Relaxed structures from a DFT study of Sc on S's site in free-standing monolayer 2H-MoS2

They can include metastable forms and reference structures, such as a clean host or a free molecule. Learned potentials proposed many of the starting structures, and made any amorphous part.

A slab (Mo36S71Sc, charge -1), relaxed in r2SCAN+rVV10:
108
Lattice="19.0338 0 0 -9.5169 16.4837 0 0 0 19" pbc="T T F"
S 0 1.831 7.701
S 3.238 1.798 7.79
S 15.801 1.801 7.793
S -1.59 4.648 7.793
S 1.589 4.65 7.791
S -7.87 15.529 7.791
S 7.87 15.529 7.79
S 6.36 1.834 7.91
S 9.517 1.833 7.934
S 12.675 1.834 7.91
S 4.766 4.583 7.899
S 7.934 4.58 7.936
S 11.1 4.58 7.937
S 14.268 4.583 7.9
S -3.182 7.337 7.91
S 3.181 7.337 7.909
S 6.347 7.328 7.936
S 9.517 7.326 7.945
S 12.687 7.328 7.937
S -0.001 7.37 7.879
S -4.76 10.073 7.935
S -1.589 10.086 7.921
S 1.588 10.085 7.921
S 4.76 10.072 7.934
S 7.93 10.07 7.936
S 11.104 10.07 7.937
S -6.339 12.807 7.91
S -3.163 12.812 7.922
S 0 12.821 7.927
S 3.163 12.812 7.921
S 6.339 12.807 7.909
S 9.518 12.812 7.899
S -4.719 15.545 7.879
S 4.72 15.546 7.878
S -1.574 15.564 7.922
S 1.574 15.564 7.921
Mo 0.001 0.001 9.241
Mo -1.581 2.746 9.247
Mo 1.587 2.744 9.241
Mo 3.176 -0.002 9.375
Mo 15.859 -0.001 9.375
Mo 4.738 2.739 9.432
Mo 14.296 2.739 9.432
Mo -3.155 5.481 9.432
Mo -0.002 5.498 9.376
Mo 3.155 5.481 9.431
Mo -7.934 13.758 9.432
Mo 7.934 13.758 9.43
Mo 7.926 2.745 9.486
Mo 11.109 2.745 9.486
Mo 6.337 5.49 9.481
Mo 9.517 5.493 9.497
Mo 12.697 5.49 9.482
Mo -4.754 8.239 9.487
Mo -1.585 8.244 9.461
Mo 1.585 8.244 9.46
Mo 4.753 8.239 9.486
Mo 7.929 8.243 9.496
Mo 11.105 8.243 9.497
Mo -6.345 10.995 9.487
Mo -3.171 10.99 9.485
Mo 0 10.99 9.481
Mo 3.171 10.99 9.484
Mo 6.345 10.995 9.485
Mo 9.517 10.999 9.481
Mo -4.756 13.736 9.461
Mo -1.585 13.736 9.482
Mo 1.585 13.736 9.481
Mo 4.756 13.736 9.459
Mo -3.17 16.481 9.461
Mo 0 16.482 9.485
Mo 3.171 16.482 9.46
S 3.039 1.823 10.927
S 15.995 1.823 10.927
S -1.513 4.468 10.928
S 1.513 4.466 10.923
S -7.99 15.688 10.926
S 7.991 15.687 10.923
S 6.307 1.829 11.016
S 9.517 1.829 11.042
S 12.728 1.828 11.016
S 4.721 4.558 11.001
S 7.919 4.573 11.044
S 11.115 4.573 11.044
S 14.312 4.557 11.002
S -3.151 7.294 11.016
S 0 7.289 10.984
S 3.151 7.294 11.015
S 6.333 7.318 11.044
S 12.7 7.318 11.044
S -4.756 10.074 11.042
S -1.583 10.063 11.033
S 1.584 10.063 11.033
S 4.756 10.074 11.041
S 7.932 10.087 11.044
S 11.102 10.087 11.044
S -3.179 12.828 11.034
S 0 12.821 11.038
S 3.18 12.828 11.033
S -6.362 12.855 11.016
S 6.362 12.855 11.014
S 9.516 12.864 11.001
S -4.79 15.587 10.984
S -1.595 15.571 11.034
S 1.596 15.571 11.033
S 4.791 15.587 10.983
S 9.517 7.326 11.053
Sc 0.017 1.822 11.299

A slab (Mo36S71Sc, charge -1), relaxed in HSE06:
108
Lattice="18.902 0 0 -9.451 16.3696 0 0 0 19" pbc="T T F"
S 0.001 1.819 7.714
S 3.22 1.783 7.8
S 15.687 1.786 7.8
S -1.579 4.621 7.8
S 1.579 4.623 7.8
S -7.811 15.418 7.801
S 7.813 15.418 7.799
S 6.317 1.821 7.919
S 9.451 1.82 7.942
S 12.585 1.821 7.916
S 7.879 4.548 7.945
S 11.022 4.548 7.943
S 4.735 4.552 7.91
S 14.167 4.553 7.907
S -3.16 7.288 7.917
S 0 7.32 7.888
S 3.16 7.288 7.918
S 6.304 7.278 7.945
S 12.598 7.278 7.944
S -4.727 10.003 7.943
S -1.577 10.016 7.93
S 1.578 10.016 7.93
S 4.727 10.003 7.943
S 7.875 10 7.945
S 11.027 10 7.945
S -6.294 12.717 7.919
S -3.141 12.724 7.931
S 0 12.732 7.937
S 3.141 12.723 7.93
S 6.295 12.716 7.917
S 9.452 12.721 7.909
S -4.686 15.437 7.89
S 4.687 15.438 7.887
S -1.563 15.456 7.931
S 1.563 15.455 7.929
S 9.451 7.275 7.953
Mo -1.577 2.731 9.246
Mo 1.582 2.729 9.242
Mo 9.452 16.364 9.243
Mo 4.709 2.721 9.434
Mo 14.193 2.721 9.43
Mo -3.136 5.445 9.431
Mo 3.136 5.445 9.433
Mo -0.001 5.461 9.377
Mo -7.878 13.659 9.433
Mo 7.879 13.659 9.432
Mo -6.295 16.367 9.378
Mo 6.296 16.367 9.376
Mo 7.872 2.726 9.487
Mo 11.031 2.726 9.485
Mo 6.294 5.452 9.482
Mo 9.451 5.455 9.497
Mo 12.608 5.453 9.48
Mo -4.722 8.182 9.485
Mo -1.575 8.188 9.461
Mo 1.575 8.188 9.461
Mo 4.722 8.182 9.487
Mo 7.875 8.185 9.497
Mo 11.028 8.185 9.497
Mo -6.301 10.917 9.487
Mo -3.149 10.914 9.486
Mo 0 10.914 9.483
Mo 3.149 10.914 9.486
Mo 6.301 10.917 9.486
Mo 9.451 10.92 9.482
Mo -4.722 13.64 9.462
Mo -1.574 13.641 9.483
Mo 1.575 13.641 9.482
Mo 4.723 13.64 9.46
Mo -3.147 16.367 9.462
Mo 0 16.368 9.485
Mo 3.148 16.367 9.459
S 3.025 1.811 10.92
S 15.876 1.811 10.917
S -1.507 4.443 10.918
S 1.506 4.441 10.916
S -7.932 15.573 10.919
S 7.932 15.572 10.916
S 6.266 1.817 11.009
S 9.452 1.817 11.033
S 12.638 1.817 11.006
S 4.691 4.527 10.995
S 7.865 4.542 11.037
S 11.038 4.542 11.035
S 14.211 4.527 10.992
S -3.131 7.245 11.007
S 0 7.24 10.977
S 3.13 7.245 11.008
S 6.291 7.268 11.037
S 9.451 7.275 11.045
S 12.612 7.267 11.035
S -4.723 10.004 11.034
S -1.573 9.993 11.026
S 1.573 9.994 11.026
S 4.724 10.005 11.034
S 7.877 10.016 11.037
S 11.025 10.016 11.037
S -3.157 12.738 11.027
S 0.001 12.732 11.031
S 3.158 12.739 11.025
S -6.317 12.763 11.009
S 6.317 12.764 11.007
S 9.451 12.772 10.994
S -4.756 15.478 10.978
S -1.584 15.463 11.027
S 1.586 15.463 11.025
S 4.757 15.478 10.975
Sc 0.015 1.812 11.286

A slab (Mo36S71Sc, charge -2, net moment 1 μB), relaxed in r2SCAN+rVV10:
108
Lattice="19.0338 0 0 -9.5169 16.4837 0 0 0 19" pbc="T T F"
S 0 1.832 7.705
S 3.238 1.799 7.797
S 15.799 1.801 7.799
S -1.59 4.649 7.801
S 1.589 4.65 7.799
S -7.87 15.529 7.802
S 7.87 15.529 7.801
S 6.359 1.834 7.927
S 12.677 1.834 7.927
S 4.766 4.582 7.917
S 14.268 4.582 7.917
S -3.183 7.337 7.927
S 3.183 7.337 7.926
S 0 7.369 7.895
S -1.589 10.085 7.941
S 1.589 10.085 7.941
S -6.339 12.806 7.928
S -3.164 12.812 7.942
S 0 12.819 7.948
S 3.165 12.812 7.941
S 6.34 12.807 7.927
S 9.517 12.811 7.915
S -4.72 15.544 7.895
S 4.721 15.545 7.894
S -1.573 15.565 7.941
S 1.574 15.565 7.941
S 9.517 1.834 7.955
S 7.935 4.58 7.956
S 11.099 4.58 7.957
S 6.347 7.328 7.957
S 9.517 7.325 7.967
S 12.687 7.328 7.958
S -4.76 10.07 7.955
S 4.76 10.07 7.954
S 7.932 10.071 7.958
S 11.103 10.071 7.958
Mo 0 0.007 9.247
Mo 1.586 2.744 9.246
Mo -1.581 2.744 9.25
Mo 3.174 0.004 9.385
Mo 15.861 0.004 9.385
Mo 4.733 2.735 9.444
Mo 14.302 2.736 9.444
Mo -3.15 5.478 9.445
Mo -0.001 5.494 9.385
Mo 3.15 5.478 9.443
Mo -7.936 13.759 9.445
Mo 7.937 13.759 9.444
Mo 9.517 0 9.502
Mo 7.924 2.745 9.504
Mo 11.111 2.745 9.504
Mo 6.336 5.488 9.498
Mo 9.517 5.492 9.516
Mo 12.698 5.488 9.499
Mo -4.753 8.235 9.504
Mo -1.587 8.24 9.476
Mo 1.587 8.24 9.476
Mo 4.753 8.235 9.503
Mo 7.929 8.243 9.516
Mo 11.105 8.243 9.516
Mo -6.344 10.996 9.504
Mo -3.171 10.989 9.503
Mo 0 10.988 9.499
Mo 3.172 10.989 9.502
Mo 6.345 10.996 9.503
Mo 9.517 11.003 9.499
Mo -4.759 13.737 9.476
Mo -1.586 13.736 9.499
Mo 1.587 13.736 9.499
Mo 4.759 13.737 9.475
Mo -3.173 16.481 9.476
Mo 3.174 16.481 9.475
S 3.034 1.825 10.936
S 16 1.825 10.936
S -1.509 4.462 10.936
S 1.51 4.461 10.933
S -7.994 15.694 10.934
S 7.994 15.693 10.932
S 6.301 1.829 11.028
S 12.733 1.829 11.028
S 4.717 4.554 11.012
S 14.317 4.553 11.013
S -3.15 7.29 11.03
S 0 7.282 10.995
S 3.151 7.289 11.029
S -1.583 10.061 11.048
S 1.584 10.061 11.047
S -3.183 12.829 11.047
S 3.183 12.829 11.047
S -6.364 12.858 11.029
S 6.364 12.858 11.028
S 9.517 12.868 11.015
S -4.795 15.588 10.996
S -1.596 15.573 11.047
S 1.597 15.573 11.047
S 4.796 15.588 10.995
S 9.517 1.829 11.056
S 7.918 4.573 11.06
S 11.116 4.573 11.06
S 6.332 7.317 11.059
S 9.517 7.325 11.069
S 12.702 7.316 11.06
S -4.757 10.072 11.057
S 4.757 10.072 11.056
S 7.933 10.089 11.059
S 11.1 10.089 11.059
S 0 12.819 11.052
Sc 0.013 1.827 11.295

A slab (Mo36S71Sc, charge +2, net moment 1 μB), relaxed in HSE06:
108
Lattice="18.902 0 0 -9.451 16.3696 0 0 0 19" pbc="T T F"
S 0.001 1.818 7.556
S 15.748 1.845 7.635
S -1.6 4.537 7.635
S 1.592 4.576 7.621
S 7.86 15.431 7.621
S 3.179 1.821 7.651
S 6.3 1.837 7.718
S 9.45 1.829 7.721
S 12.6 1.831 7.705
S 4.738 4.551 7.714
S 7.879 4.553 7.727
S 11.023 4.553 7.723
S 14.167 4.553 7.706
S -3.161 7.27 7.706
S -0.006 7.286 7.687
S 3.161 7.275 7.709
S 6.306 7.277 7.725
S 9.451 7.275 7.73
S 12.595 7.275 7.723
S -4.735 9.999 7.722
S -1.585 10.007 7.708
S 1.575 10.006 7.706
S 4.73 10.001 7.72
S 7.877 9.999 7.726
S 11.022 9.998 7.728
S -6.317 12.724 7.719
S -3.162 12.734 7.715
S -0.008 12.736 7.71
S 3.148 12.731 7.706
S 6.306 12.723 7.708
S 9.454 12.72 7.715
S -7.864 15.435 7.652
S -4.729 15.462 7.706
S -1.583 15.469 7.715
S 1.567 15.467 7.707
S 4.713 15.459 7.687
Mo 18.876 0.028 9.106
Mo -1.527 2.7 9.133
Mo 1.539 2.736 9.105
Mo 3.125 0.015 9.22
Mo 12.606 0.009 9.247
Mo 15.783 0.018 9.193
Mo 14.198 2.73 9.243
Mo 0 5.42 9.194
Mo 3.138 5.44 9.246
Mo 15.76 5.436 9.243
Mo -1.581 8.176 9.247
Mo 1.574 8.177 9.247
Mo 4.731 13.646 9.246
Mo 7.884 13.66 9.246
Mo 6.286 0.011 9.261
Mo 9.448 0.006 9.263
Mo 4.714 2.742 9.259
Mo 7.874 2.735 9.275
Mo 11.033 2.732 9.268
Mo 6.3 5.46 9.275
Mo 9.452 5.458 9.279
Mo 12.604 5.455 9.269
Mo 4.724 8.181 9.27
Mo 7.876 8.185 9.279
Mo 11.026 8.183 9.279
Mo 14.176 8.176 9.268
Mo -3.158 10.913 9.263
Mo -0.005 10.911 9.255
Mo 3.149 10.914 9.259
Mo 6.303 10.916 9.269
Mo 9.448 10.912 9.276
Mo 12.595 10.912 9.275
Mo -4.743 13.648 9.262
Mo -1.585 13.647 9.26
Mo 1.574 13.646 9.254
Mo 11.008 13.645 9.26
S 15.85 1.815 10.739
S -1.522 4.463 10.739
S 3.066 1.829 10.788
S 6.288 1.826 10.811
S 9.457 1.82 10.816
S 12.627 1.819 10.801
S 1.51 4.469 10.754
S 7.876 4.55 10.827
S 11.033 4.545 10.823
S 14.192 4.538 10.801
S 4.713 4.556 10.808
S -0.005 7.237 10.77
S -3.138 7.253 10.801
S 3.134 7.259 10.802
S 6.296 7.278 10.825
S 9.452 7.275 10.83
S 12.607 7.27 10.823
S -4.724 9.998 10.817
S -1.576 9.995 10.802
S 1.57 9.996 10.801
S 4.72 10.007 10.814
S 7.871 10.006 10.825
S 11.024 10.003 10.828
S -6.314 12.739 10.812
S -3.16 12.737 10.808
S -0.003 12.733 10.802
S 3.154 12.741 10.801
S 9.437 12.739 10.809
S 6.307 12.754 10.802
S -7.928 15.53 10.789
S -4.756 15.478 10.792
S -1.585 15.466 10.808
S 1.582 15.465 10.802
S 4.756 15.483 10.77
S 7.91 15.555 10.754
Sc 0.647 1.45 11.444

A slab (Mo36S71Sc, charge +1, net moment 2 μB), relaxed in HSE06:
108
Lattice="18.902 0 0 -9.451 16.3696 0 0 0 19" pbc="T T F"
S -0.003 1.82 7.606
S 3.208 1.81 7.692
S 15.736 1.827 7.727
S -1.59 4.557 7.727
S 1.587 4.593 7.695
S -7.84 15.415 7.693
S 7.843 15.428 7.696
S 6.313 1.831 7.806
S 9.456 1.825 7.823
S 12.601 1.827 7.807
S 11.027 4.55 7.828
S 4.741 4.552 7.801
S 7.884 4.551 7.828
S 14.17 4.551 7.805
S -3.158 7.272 7.807
S -0.002 7.294 7.782
S 3.163 7.276 7.805
S 6.309 7.275 7.828
S 9.455 7.274 7.835
S 12.599 7.274 7.828
S -4.729 9.997 7.824
S -1.578 10.006 7.811
S 1.58 10.006 7.81
S 4.733 9.999 7.823
S 7.88 9.997 7.828
S 11.027 9.996 7.828
S -6.306 12.716 7.807
S -3.148 12.724 7.81
S 0.001 12.731 7.813
S 3.151 12.726 7.81
S 6.307 12.72 7.805
S 9.455 12.716 7.801
S -4.702 15.446 7.778
S -1.567 15.462 7.81
S 1.572 15.462 7.81
S 4.708 15.452 7.782
Mo 0.013 0.02 9.141
Mo 1.565 2.707 9.14
Mo -1.527 2.701 9.214
Mo 3.136 0.008 9.269
Mo 6.296 0.005 9.345
Mo 12.609 0.004 9.348
Mo 15.771 0.015 9.282
Mo 4.709 2.73 9.333
Mo 14.201 2.728 9.337
Mo -3.137 5.436 9.337
Mo -0.003 5.432 9.282
Mo 3.141 5.433 9.328
Mo -1.575 8.177 9.348
Mo 1.577 8.175 9.346
Mo -4.732 13.643 9.346
Mo 4.735 13.645 9.346
Mo -7.885 13.655 9.334
Mo 7.891 13.661 9.328
Mo 9.453 0.002 9.364
Mo 7.875 2.73 9.371
Mo 11.036 2.729 9.371
Mo 6.3 5.453 9.371
Mo 9.454 5.455 9.382
Mo 12.608 5.453 9.372
Mo -4.721 8.177 9.371
Mo 4.726 8.177 9.37
Mo 7.879 8.183 9.381
Mo 11.029 8.183 9.382
Mo -6.302 10.913 9.372
Mo -3.151 10.911 9.364
Mo 0.001 10.909 9.359
Mo 3.154 10.911 9.363
Mo 6.307 10.916 9.37
Mo 9.454 10.915 9.371
Mo -1.577 13.642 9.359
Mo 1.579 13.642 9.359
S 3.034 1.806 10.836
S 15.858 1.812 10.836
S 1.507 4.432 10.814
S -1.515 4.458 10.836
S -7.923 15.569 10.838
S 7.94 15.576 10.814
S 6.276 1.819 10.896
S 9.456 1.816 10.916
S 12.634 1.817 10.9
S 4.704 4.536 10.892
S 7.872 4.543 10.925
S 11.037 4.542 10.925
S 14.202 4.532 10.898
S -3.132 7.248 10.9
S 0.001 7.234 10.868
S 3.135 7.244 10.895
S 6.296 7.271 10.924
S 9.454 7.274 10.932
S 12.611 7.269 10.925
S -4.721 10.001 10.917
S -1.572 9.992 10.905
S 1.575 9.991 10.904
S 4.726 10.003 10.915
S 7.878 10.01 10.924
S 11.028 10.009 10.925
S -3.158 12.738 10.904
S 0.001 12.731 10.906
S 3.161 12.738 10.903
S -6.313 12.754 10.897
S 6.32 12.761 10.895
S 9.449 12.756 10.892
S -4.76 15.48 10.863
S -1.585 15.464 10.904
S 1.587 15.463 10.905
S 4.762 15.48 10.868
Sc 0.403 1.592 11.394

A slab (Mo36S71Sc, net moment 1 μB), relaxed in HSE06:
108
Lattice="18.902 0 0 -9.451 16.3696 0 0 0 19" pbc="T T F"
S -0.004 1.82 7.671
S 3.214 1.792 7.747
S 1.576 4.635 7.736
S 7.809 15.417 7.741
S 15.727 1.818 7.776
S -1.587 4.566 7.781
S 4.739 4.556 7.846
S -0.01 7.312 7.835
S -7.835 15.425 7.76
S -4.708 15.447 7.841
S 4.687 15.447 7.83
S 6.311 1.829 7.861
S 9.452 1.825 7.882
S 12.596 1.827 7.864
S 7.883 4.552 7.882
S 11.028 4.551 7.887
S 14.173 4.55 7.866
S -3.161 7.274 7.87
S 3.158 7.294 7.852
S 6.306 7.281 7.878
S 9.455 7.276 7.892
S 12.6 7.274 7.89
S -4.733 10 7.888
S -1.588 10.013 7.873
S 1.569 10.016 7.865
S 4.723 10.005 7.873
S 7.876 10 7.88
S 11.026 9.998 7.887
S -6.31 12.721 7.87
S -3.156 12.728 7.875
S -0.011 12.735 7.873
S 3.134 12.727 7.863
S 6.29 12.715 7.852
S 9.452 12.719 7.854
S -1.576 15.462 7.872
S 1.559 15.462 7.868
Mo 1.582 2.755 9.178
Mo 9.42 16.366 9.195
Mo 3.135 0.01 9.33
Mo -1.532 2.695 9.263
Mo 0.003 5.453 9.331
Mo 6.301 16.366 9.329
Mo 6.291 0.007 9.406
Mo 9.445 0.003 9.424
Mo 12.597 0.001 9.402
Mo 4.707 2.736 9.378
Mo 7.872 2.732 9.426
Mo 11.033 2.729 9.428
Mo 14.199 2.723 9.392
Mo -3.135 5.436 9.395
Mo 3.141 5.452 9.37
Mo 6.297 5.458 9.419
Mo 9.453 5.457 9.437
Mo 12.609 5.452 9.432
Mo -4.723 8.178 9.434
Mo -1.579 8.184 9.408
Mo 1.571 8.188 9.398
Mo 4.721 8.185 9.419
Mo 7.875 8.186 9.433
Mo 11.027 8.184 9.441
Mo -3.157 10.915 9.429
Mo -0.007 10.915 9.419
Mo 3.144 10.915 9.417
Mo 6.297 10.917 9.42
Mo 9.448 10.918 9.424
Mo 12.595 10.917 9.434
Mo -4.737 13.646 9.411
Mo -1.585 13.646 9.423
Mo 1.568 13.644 9.417
Mo 4.719 13.641 9.396
Mo 7.873 13.653 9.373
Mo 11.008 13.66 9.39
S 3.032 1.828 10.881
S 6.267 1.827 10.949
S 15.861 1.796 10.885
S -1.502 4.453 10.888
S 1.516 4.455 10.861
S 4.697 4.543 10.935
S 0.001 7.244 10.923
S 3.133 7.253 10.943
S 6.307 12.758 10.944
S 9.436 12.762 10.942
S -4.768 15.486 10.925
S 4.748 15.473 10.919
S -7.949 15.574 10.892
S 7.914 15.555 10.865
S 9.45 1.82 10.974
S 12.633 1.815 10.955
S 7.866 4.547 10.976
S 11.034 4.542 10.981
S 14.207 4.527 10.954
S -3.132 7.247 10.96
S 6.29 7.274 10.972
S 9.448 7.276 10.986
S 12.608 7.269 10.984
S -4.728 10.004 10.98
S -1.577 9.997 10.967
S 1.57 9.997 10.96
S 4.719 10.007 10.966
S 7.87 10.014 10.974
S 11.02 10.013 10.982
S -3.165 12.742 10.969
S -0.006 12.735 10.967
S 3.152 12.739 10.958
S -6.325 12.761 10.958
S -1.592 15.469 10.966
S 1.579 15.464 10.963
Sc 0.384 1.653 11.329

A slab (Mo36S71Sc, charge -1), relaxed in HSE06:
108
Lattice="18.902 0 0 -9.451 16.3696 0 0 0 19" pbc="T T F"
S 0.004 1.817 7.714
S 3.222 1.783 7.8
S 15.688 1.783 7.8
S -1.576 4.621 7.8
S 1.583 4.62 7.8
S -7.809 15.416 7.8
S 7.816 15.417 7.8
S 6.321 1.819 7.918
S 9.455 1.818 7.943
S 12.589 1.819 7.918
S 7.883 4.546 7.945
S 11.026 4.546 7.944
S 4.739 4.55 7.909
S 14.171 4.55 7.909
S -3.156 7.286 7.918
S 0.004 7.318 7.889
S 3.164 7.286 7.918
S 6.307 7.276 7.945
S 12.602 7.276 7.944
S -4.723 10.001 7.943
S -1.574 10.014 7.93
S 1.581 10.014 7.93
S 4.73 10.001 7.943
S 7.879 9.998 7.945
S 11.031 9.998 7.945
S -6.291 12.715 7.918
S -3.137 12.722 7.931
S 0.004 12.73 7.937
S 3.144 12.721 7.93
S 6.298 12.715 7.918
S 9.455 12.719 7.909
S -4.683 15.436 7.889
S 4.69 15.436 7.889
S -1.559 15.454 7.931
S 1.567 15.454 7.93
S 9.455 7.273 7.953
Mo -1.576 2.729 9.243
Mo 1.583 2.729 9.244
Mo -9.447 16.362 9.244
Mo 4.713 2.72 9.432
Mo 14.197 2.719 9.432
Mo -3.132 5.443 9.432
Mo 3.14 5.443 9.432
Mo 0.004 5.46 9.377
Mo -7.875 13.657 9.432
Mo 7.882 13.657 9.432
Mo -6.292 16.365 9.377
Mo 6.3 16.365 9.377
Mo 7.876 2.724 9.487
Mo 11.034 2.724 9.486
Mo 6.298 5.451 9.482
Mo 9.455 5.453 9.497
Mo 12.612 5.451 9.481
Mo -4.718 8.18 9.486
Mo -1.571 8.186 9.461
Mo 1.579 8.186 9.461
Mo 4.725 8.18 9.486
Mo 7.878 8.183 9.497
Mo 11.031 8.183 9.497
Mo -6.297 10.916 9.486
Mo -3.145 10.912 9.486
Mo 0.004 10.912 9.483
Mo 3.153 10.912 9.486
Mo 6.305 10.916 9.486
Mo 9.455 10.918 9.482
Mo -4.719 13.638 9.462
Mo -1.57 13.639 9.483
Mo 1.578 13.639 9.483
Mo 4.726 13.638 9.461
Mo -3.144 16.365 9.462
Mo 0.004 16.366 9.486
Mo 3.152 16.365 9.461
S 3.029 1.81 10.918
S 15.881 1.81 10.918
S -1.503 4.44 10.918
S 1.51 4.44 10.918
S -7.929 15.57 10.918
S 7.936 15.57 10.918
S 6.269 1.815 11.008
S 9.455 1.815 11.034
S 12.641 1.815 11.008
S 4.695 4.525 10.994
S 7.868 4.54 11.036
S 11.042 4.54 11.036
S 14.215 4.525 10.993
S -3.127 7.243 11.008
S 0.004 7.238 10.977
S 3.134 7.243 11.008
S 6.294 7.266 11.036
S 9.455 7.273 11.045
S 12.615 7.266 11.036
S -4.72 10.002 11.034
S -1.569 9.992 11.026
S 1.577 9.992 11.026
S 4.728 10.003 11.034
S 7.881 10.014 11.036
S 11.029 10.014 11.036
S -3.154 12.736 11.026
S 0.004 12.73 11.032
S 3.162 12.736 11.026
S -6.313 12.762 11.008
S 6.321 12.762 11.008
S 9.455 12.77 10.994
S -4.752 15.476 10.977
S -1.581 15.461 11.026
S 1.589 15.461 11.026
S 4.76 15.476 10.977
Sc 0.004 1.817 11.286

A slab (Mo36S71Sc, charge +2, net moment 1 μB), relaxed in rev-vdW-DF2:
108
Lattice="19.0201 0 0 -9.5101 16.4719 0 0 0 19" pbc="T T F"
S 0.002 1.829 7.553
S 15.846 1.854 7.645
S -1.608 4.567 7.646
S 1.606 4.608 7.626
S 7.909 15.523 7.627
S 3.203 1.828 7.655
S 6.344 1.846 7.729
S 9.512 1.839 7.736
S 12.68 1.841 7.718
S 4.771 4.579 7.723
S 7.932 4.581 7.74
S 11.095 4.58 7.737
S 14.258 4.581 7.718
S -3.179 7.315 7.72
S -0.004 7.33 7.702
S 3.184 7.321 7.723
S 6.348 7.322 7.739
S 9.513 7.32 7.744
S 12.676 7.32 7.738
S -4.763 10.061 7.738
S -1.594 10.068 7.724
S 1.587 10.067 7.722
S 4.762 10.062 7.736
S 7.929 10.06 7.74
S 11.094 10.059 7.742
S -6.353 12.801 7.732
S -3.18 12.811 7.731
S -0.006 12.814 7.726
S 3.17 12.808 7.721
S 6.347 12.8 7.722
S 9.516 12.797 7.726
S -7.91 15.531 7.659
S -4.755 15.556 7.718
S -1.59 15.564 7.729
S 1.579 15.562 7.722
S 4.744 15.554 7.7
Mo 18.994 0.032 9.129
Mo 1.549 2.751 9.125
Mo 3.145 0.015 9.249
Mo 15.887 0.018 9.222
Mo -1.531 2.712 9.161
Mo 0.003 5.448 9.224
Mo 6.327 0.012 9.294
Mo 9.509 0.006 9.298
Mo 12.686 0.008 9.281
Mo 11.105 2.749 9.302
Mo 14.29 2.745 9.274
Mo 4.746 2.757 9.286
Mo 7.926 2.751 9.308
Mo -3.157 5.469 9.276
Mo 3.159 5.47 9.276
Mo 6.342 5.493 9.308
Mo 9.514 5.491 9.313
Mo 12.684 5.488 9.303
Mo -1.589 8.226 9.283
Mo 1.586 8.226 9.282
Mo 4.757 8.23 9.305
Mo 7.928 8.235 9.314
Mo 11.097 8.233 9.314
Mo 14.267 8.226 9.304
Mo -3.176 10.98 9.3
Mo -0.003 10.977 9.291
Mo 3.171 10.98 9.295
Mo 6.346 10.983 9.305
Mo 9.51 10.979 9.31
Mo 12.675 10.979 9.311
Mo -4.772 13.732 9.296
Mo -1.593 13.731 9.296
Mo 1.587 13.73 9.29
Mo 4.764 13.73 9.281
Mo 7.936 13.746 9.276
Mo 11.08 13.732 9.29
S 3.089 1.841 10.835
S 15.954 1.826 10.789
S -1.529 4.484 10.79
S 1.52 4.486 10.804
S -0.002 7.275 10.823
S -7.978 15.629 10.838
S -4.788 15.577 10.845
S 4.792 15.582 10.821
S 7.966 15.656 10.803
S 6.328 1.839 10.863
S 9.518 1.831 10.871
S 12.709 1.83 10.854
S 4.744 4.58 10.858
S 7.927 4.577 10.881
S 11.105 4.572 10.877
S 14.284 4.564 10.853
S -3.155 7.295 10.857
S 3.156 7.298 10.856
S 6.338 7.321 10.88
S 9.513 7.319 10.885
S 12.687 7.314 10.879
S -4.752 10.06 10.873
S -1.584 10.055 10.859
S 1.582 10.055 10.857
S 4.752 10.068 10.869
S 7.923 10.068 10.88
S 11.094 10.064 10.883
S -6.354 12.82 10.866
S -3.18 12.817 10.864
S 0 12.812 10.858
S 3.178 12.82 10.856
S 6.351 12.835 10.855
S 9.499 12.821 10.86
S -1.594 15.563 10.863
S 1.595 15.562 10.857
Sc 0.642 1.476 11.447
